First-principles data

| Compound | Symmetry | System | Method | Remark | E(ε) − E(0) [meV/atom] |
|---|---|---|---|---|---|
| PbGe5 | P21 | +1% biaxial strain in the (001) plane | GGA-PBEsol | doubtful | 1.248 |